α-quartz SiO2 (P3221), Zr on Si's site next to Zr on Si's site, in its lowest form at each charge by r2SCAN (remark: the pair may not be bound; not checked against measurements) → ε(+/0) − E$_{v}$ 0.03 eV
wurtzite ZnO, sulfur at the oxygen position paired with sulfur at the oxygen position, most favourable atomic arrangement for each defect charge by HSE06 (remark: the pair may not be bound; not checked against measurements) → ε(2+/0) − E$_{v}$ 0.58 eV, pressure derivative of the (+2/0) level position above the valence-band maximum -15 meV/GPa, pressure coefficient of E$_{C}$ − ε(+2/0) 31 meV/GPa
hexagonal GeO$_{2}$, nitrogen at the oxygen position, total magnetic moment 1 μB for q = 0 and 0 μB for q = -1 by DD-r2SCAN → ε(0/-) − E$_{v}$ 4.94 eV, E$_{c}$ − ε(0/-) 2.88 eV
ZrSiO$_{4}$ (I4$_{1}$/amd), nitrogen at the oxygen position, overall spin moment 1 μB when the defect charge is +2, 0 μB when it is +1, metastable arrangement when it is +1 by HSE06 (remark: one charge is never the lowest (negative U); the same atoms are lower as another defect) → ε(2+/+) − E$_{v}$ 1.49 eV, E$_{c}$ − ε(2+/+) 4.97 eV
rutile (TiO$_{2}$), palladium at the titanium position, total magnetic moment 1 μB for q = -1 and 2 μB for q = -2 by HISS (remark: depends on the cell's size; this method missed its lab check) → ε(-/2-) − E$_{v}$ 2.43 eV, E$_{c}$ − ε(-/2-) 1.73 eV
wurtzite GaN (P6$_{3}$mc), lithium at the gallium position paired with the fluorine interstitial, total magnetic moment 0 μB for q = +1 and 1 μB for q = 0 by HISS (remark: the same atoms are lower as another defect; the spin is unsure; may be a broken-symmetry spin state; this method missed its lab check) → ε(+/0) − E$_{v}$ 0.80 eV, E$_{c}$ − ε(+/0) 3.26 eV
Al2SbAs (P-4m2), Pb on Al's site, an ordered alloy by HSE06 (remark: spin-orbit coupling matters here, and is left out; this method missed its lab check) → ε(+/0) − E$_{v}$ 1.05 eV, E$_{c}$ − ε(+/0) 0.29 eV
zinc-blende GaAs, selenium at the arsenic position paired with a vacant arsenic site, total magnetic moment 1 μB for q = +1 and 0 μB for q = 0 by HSE06 (remark: one charge is never the lowest (negative U)) → ε(+/0) − E$_{v}$ 0.36 eV, E$_{c}$ − ε(+/0) 0.99 eV